crystal; system; functional; remark; core-level O 1s binding energy (from the vacuum level of the adsorbate-free surface, calibrated to one measured line) [eV]; core-level O 1s binding-energy shift (relative to the substrate's own line) [eV]
fluorinated m-HfO2(001) with 7.6 bridging F/nm²; "surface O atom (bonded to 2 Hf, and to Si of the adsorbate; 0.4 Å below the adsorbate-free surface's top heavy atom) beside intact adsorbed SiF4, at a coverage of 0.95/nm²"; PBEsol ΔSCF on r2SCAN+rVV10 geometries; "its lab check passed, but had no case like this; one of several forms of this termination; the surface is metastable, as it has a lower form; at best metastable, as a reacted form is lower"; 537.56; 1.05